Calculated properties

Hg$_3$ZnSe$_4$ (mercury zinc selenide) in R3m, +1% equibiaxial strain in (11$\bar{2}$0) | r2SCANh | volume: 27.8 Å³ per atom
Cd$_2$SrBr$_6$ (cadmium strontium bromide) in P$\bar{6}$2m | LAK | electron effective mass: 0.25 electron masses
NbBiO$_5$ (niobium bismuth oxide) in P4/n | PET-OMat-S (machine-learned potential) | lowest optical phonon at the zone centre (negative if imaginary): 40.75 cm⁻¹
PtCu$_3$ intermetallic in Pm$\bar{3}$m, uniaxial [110] strain of +3%, laterally clamped | PET-OMAD-S (machine-learned potential) (remark: without LO-TO splitting) | highest zone-center phonon: 222 cm⁻¹
BaCuAs$_2$ (barium copper arsenide) in Cmcm, -0.5% equibiaxial strain in (001) | DFT-LDA | density of states within about 0.2 eV of the Fermi level: 0.342 states/eV per atom
Cs$_2$AgBr (cesium silver bromide) in P4/mmm | HSE06 hybrid DFT | calculated smallest direct gap: 1.833 eV
Rb$_4$HClBr$_2$ in P2/m | PBEsol+D3(BJ) (remark: doubtful) | electron effective mass: 1.35 electron masses
MgCd$_3$TeS$_2$Se in Pm | DFT (PBEsol) | formation energy: -0.70 eV per atom